| Compound | Space group | measured | Functional | Result |
|---|---|---|---|---|
| FSiY | Cmcm | - | DFT-r2SCAN | density 4.55 g/cm³; energy above competing phases 86 meV/atom; cohesive energy 5.55 eV/atom; states at Fermi level 0.15 per eV per atom |
| Ge4MnNi6Si2 | P6/mmm | - | DFT-r2SCAN | magnetic moment 0.00 μB per atom |
| AlSbSrTe4 | Pnma | - | DFT-r2SCAN | density 4.51 g/cm³; energy above competing phases 66 meV/atom; cohesive energy 3.21 eV/atom |
| LaRhSr8 | R-3m | - | DFT-r2SCAN | density 3.02 g/cm³; cohesive energy 2.50 eV/atom |
| GdMg6Pt3 | P6_3/m | - | DFT-r2SCAN | magnetic moment 0.00 μB per atom |
| CaCoHP | P4/nmm | - | DFT-r2SCAN | formation energy -0.83 eV per atom |
| CsPdPtSe3 | C2/m | - | r²SCAN+rVV10 | volume 27.7 Å³ per atom |
| MgPd2Ti2V | P4/mmm | - | DFT-r2SCAN | bulk modulus 122 GPa |
| AcIS | Pnma | - | DFT-HSE06 | computed band gap 3.29 eV |
| CoF4 | Cccm | - | r²SCAN+U | largest atomic moment 2.26 μB; magnetisation 0.00 T; lead of parallel spins over the best other order -19.6 meV per magnetic atom |
| Ga2Mn4ZnZr | I4_1/amd | - | DFT-r2SCAN | magnetic moment 1.53 μB per atom |
| MnGa2S4 | I-4 | MnGa2S4 (α, C2/c): density 3.6 g/cm³ (X-ray density) | DFT-r2SCAN | density 3.50 g/cm³; energy above competing phases -17 meV/atom; cohesive energy 3.88 eV/atom |
| CaN2Th | I4_1/amd | - | HSE06+D3 | magnetic moment 0.00 μB per atom |
| Cs2NaO4V | Cmc2_1 | - | DFT-PBE | magnetic moment 0.00 μB per atom |
| Ag4GaTm | P6_3mc | - | DFT-r2SCAN | volume 18.5 Å³ per atom |
| K3Mn2Ge2O8 | C2 | - | DFT-PBE | volume 17.4 Å³ per atom |